DFT results

1. rhombohedral Zr₃Ag₃S₈ [R3̄m, No. 166], point defect Hf_Zr, 1-in-6 replacement: HSE06 (remark: doubtful: the cells may differ in a second way, such as a distortion that only some of them made, so their differences needn't come from the stated change) density of electronic states g(E) within roughly 0.4 eV on either side of the Fermi level 0.202 states/eV per atom
2. tetragonal Ni₂AgAl₃ (110) [P4/mmm, No. 123], thickness t = 10.2 Å: r2SCAN (remark: doubtful) density of electronic states g(E) within roughly 0.2 eV on either side of the Fermi level 0.403 states/eV per atom
3. orthorhombic YTaN₂O (010) [Pmc2₁, No. 26], thickness t = 10.9 Å: HISS E_vac − E_VBM 5.93 eV
4. monoclinic Be₂Hg₅Te₇ [Cm, No. 8], neutral point defect V_Te (site 1 of 7), cell size N_atoms = 42: HSE06 calculated largest spacing between adjacent energy levels near the Fermi level 0.526 eV, calculated energy gap between occupied and unoccupied states 0.526 eV
5. Pd2Ag7 [P-62m]: r2SCAN a-axis lattice constant 7.860 Å, unit-cell parameter c 2.838 Å
6. monoclinic ordered Sn₀.₈Ge₀.₂Se₂ [C2/m, No. 12]: rVV10 (remark: without LO-TO splitting) ω_max(Γ) 227 cm⁻¹
7. tetragonal Ti₄N₃ [I4/mmm, No. 139]: N12 density of electronic states g(E) within roughly 0.2 eV on either side of the Fermi level 0.575 states/eV per atom
8. LaFCl2 [Cmcm]: r²SCAN+D3(BJ) atomic volume 24.1 Å³ per atom
9. trigonal MnIr₃Al₂ [P3̄m1, No. 164]: MACE-MPA-0 (machine-learned potential) bulk modulus 255 GPa
10. WCo5Pt6 [Cmmm]: PBEsol net magnetization 0.74 μB per atom
11. NiSnF6 [R-3], In substituting for Sn, 1 in 4: WC total spin moment per cell 9 μ_B, maximum site-projected spin moment 1.834 μ_B
12. tetragonal Zr₂Ir₂NiCuAl₂ [P4̄m2, No. 115]: HSE06 density of electronic states g(E) within roughly 0.4 eV on either side of the Fermi level 0.504 states/eV per atom, shear modulus (VRH average) 35.68 GPa, E_VRH 100.6 GPa, c11 229.9 GPa, c12 156.9 GPa, c13 170.8 GPa
13. MgAuZn2 [I4/mmm], Al substituting for Zn, 1 in 16: vdW-DF-cx (remark: doubtful: it includes the strain energy of another functional's geometry) energy of substitution 0.32 eV
14. monoclinic NbMo₅ (010) [C2/m, No. 12], thickness t = 4.5 Å: BEEF-vdW density of electronic states g(E) within roughly 0.2 eV on either side of the Fermi level 1.228 states/eV per atom
15. rhombohedral Sr₃Lu₄O₉ [R3, No. 146]: DD-PBE0 calculated largest spacing between adjacent energy levels near the Fermi level 5.919 eV, calculated energy gap between occupied and unoccupied states 5.919 eV
16. cubic BaMnAl₃ [Pm3̄m, No. 221]: optB88-vdW atomic volume 21.6 Å³ per atom
17. orthorhombic ordered Ti₂PdSi₀.₅Ge₁.₅ [Amm2, No. 38]: r²SCAN+SOC density of electronic states g(E) within roughly 0.4 eV on either side of the Fermi level 0.605 states/eV per atom, energy of mixing ΔE_mix (reference states: Ti₂PdSi₂ and Ti₂PdGe₂, both in space group P4/mbm) 1.620 meV atom⁻¹
18. Co3Ni8 [C2/m], Zn substituting for Co (next to 4 Co and 8 Ni), 16.7% Zn: LDA density of electronic states g(E) within roughly 0.4 eV on either side of the Fermi level 1.337 states/eV per atom, spin polarisation of the electronic states near the Fermi level -63.94 %, total spin moment per cell 17.45 μ_B, maximum site-projected spin moment 1.630 μ_B
19. monoclinic Pd₈AuIn₂ [C2/m, No. 12]: PBEsol ΔH_f -0.32 eV/atom
20. tetragonal NbSn₂ [I4/mmm, No. 139]: r²SCAN+SOC density of electronic states g(E) within roughly 0.2 eV on either side of the Fermi level 0.363 states/eV per atom, average electron speed at the Fermi level 6.150 10⁵ m/s
21. tetragonal ordered Mg₀.₅Hg₀.₅S [I4̄2d, No. 122], neutral point defect V_Hg, vs. pure elements, 40 atoms/cell: SOGGA (remark: doubtful: it includes the strain energy of another functional's geometry) formation enthalpy 3.54 eV
22. monoclinic AgZn₄ (001) [C2/m, No. 12], thickness t = 11.6 Å: HSEsol (remark: doubtful: it includes the strain energy of another functional's geometry) surface energy per unit area 1.04 J/m^2
23. AgInHfS4 [Imma]: MS-B86bl calculated largest spacing between adjacent energy levels near the Fermi level 0.862 eV, calculated energy gap between occupied and unoccupied states 0.862 eV
24. cubic Zr₃Sn [Pm3̄m, No. 221], point defect As_Sn, 1-in-8 replacement: LDA (remark: doubtful: it includes the strain energy of another functional's geometry) energy of substitution -0.41 eV
25. cubic iron monoaluminide [Pm3̄m, No. 221], point defect Ir_Fe, 1-in-16 replacement: r2SCAN (remark: doubtful) energy of substitution -3.49 eV
26. gadolinium diboride, (112̄0) thin film, thickness ≈ 8 Å, Hf substituted for the outermost Gd: HISS net magnetization 1.41 μB per atom
27. scheelite-type barium molybdate (001), thickness t = 6.3 Å: HSE06 calculated electronic band gap 5.66 eV; vs lab value: bulk BaMoO4 (scheelite, I41/a): optical gap = 4.47 eV (powder, ball-milled 30 min at 850 rpm, crystallite size 27 nm, UV-Vis absorption)
28. monoclinic Zr₂TiGa₂ [C2/m, No. 12], point defect Nb_Ti, 1-in-7 replacement: r2SCAN density of electronic states g(E) within roughly 0.4 eV on either side of the Fermi level 0.872 states/eV per atom
29. ScIrCoGa [F-43m], (110) surface, 10.7 Å film: LDA (remark: doubtful: it includes the strain energy of another functional's geometry) surface energy per unit area 2.24 J/m^2
30. tetragonal YRh₂B₂C (100) [I4/mmm, No. 139], thickness t = 5.6 Å: r²SCAN+SOC work function φ 4.23 eV
31. tetragonal Sn₂SiGe₃ (100) [I4̄m2, No. 119], 8.4 Å slab, dangling bonds saturated with H: LDA E_vac − E_VBM 4.48 eV
32. orthorhombic Hg₃STe₂ [Cmc2₁, No. 36]: r²SCAN+SOC (remark: doubtful: it includes the strain energy of another functional's geometry) ΔH_f -0.22 eV/atom